DFT results

rev-vdW-DF2 gives the band of the rock of CH3 bonded to N (the 2nd highest in wavenumber of 3 such; one mode per cell) at the reacting site before the step O-H* + (O)2Hf(C5H5)(NMe2)* → (O)3Hf(C5H5)* + HNMe2 (earlier: HfCp(NMe2)3 binds at O-H and loses NMe2 as HNMe2, then the grafted group loses NMe2 as HNMe2 to another O-H) on amorphous SiO2 with a surface OH density of 4.1 nm⁻² (simulation cell of 1.5 nm²) (remark: such values missed their lab check in r2SCAN+rVV10; one small patch, and a learned potential made the glass) a harmonic wavenumber of 1111 cm-1.